Computed values

We ran transition-state theory on rev-vdW-DF2//r2SCAN+rVV10 (no better than guessing on published processes) on the initial uptake of bis(tert-butylimido)bis(dimethylamido)molybdenum after the inhibitor aniline (100 Pa; a full layer wherever it stays) on bare Mo(110) surface versus an amorphous Si3N4 surface with 4.3 NH2 per nm² and 4.3 NH per nm² (P_prec = 10 Pa) (remark: this method missed its lab check on sticking probabilities; first steps on ideal surfaces, not a film's selectivity; one patch of a glass that a learned potential made; the slab has a lower form; this approach missed its lab check on selectivity; uptake on Mo(110) is rough) and found that its decadic logarithm of the uptake rate ratio r(Mo(110))/r(Si3N4) at 150 °C is -13.7, its decadic logarithm of the uptake rate ratio r(Mo(110))/r(Si3N4) at 250 °C is -11.3 and its decadic logarithm of the uptake rate ratio r(Mo(110))/r(Si3N4) at 350 °C is -9.7.